adsorbate-free Rh(111), Pt atom (bonded to 4 C, and to 3 Rh of the surface) of intact adsorbed Pt(MeCp)Me3, coverage 1.01 per nm²
functional: RPBE ΔSCF on r²SCAN+rVV10 geometries
remark: not checked against measurements; partly dissociated, with a bond stretched by over 18%; less sure for a transition metal in a compound
core-level Pt 4f7/2 binding-energy shift (relative to Pt bonded to 8 C in gaseous Pt(MeCp)Me3, after adding the adsorbate-free surface's work function): -1.40 eV